V5S4 (I4/m), Sb substituting for V (12-fold site), 1 in 15 by HSE -> near-Fermi-level density of states (DOS, window half-width ≈ 0.4 eV) 0.406 states/eV per atom
CdO (#194), (11$\bar{2}$0) face, slab thickness = 9.6 Å by OFR2 (remark: doubtful: it includes the strain energy of another functional's geometry) -> surface energy σ 0.93 J m⁻² [experiment: CdO (Fm-3m): mean surface energy 0.5 J/m² (rough surface enthalpy from heat of dissolution of powder, heat of solution calorimetry)]
YGa$_3$Al$_2$ (#164), (11$\bar{2}$0) face, slab thickness = 11.3 Å by r²SCAN -> surface energy σ 1.03 J m⁻²
UIr$_2$Si$_2$ (#129), (100) face, slab thickness = 6.1 Å by PBEsol+SOC (remark: not the ground state) -> E$_{vac}$ − E$_F$ 4.38 eV
HfSn2S4Se2 (C2/m), sheet, 2 layers by optB86b-vdW -> electron effective mass m* 0.62 m_0
ordered Hf$_{0.25}$Zr$_{0.5}$Ti$_{0.25}$Si$_2$ (#38) by GGA-PBEsol -> ΔE$_f$ -0.70 eV per atom
ZnLuAlSeTe$_3$ (#1) by GGA-PBEsol -> mean atomic volume 31.2 A^3/atom
CaZn$_2$GaSi (#119), (100) face, slab thickness = 8.0 Å by HSE -> E$_{vac}$ − E$_F$ 3.99 eV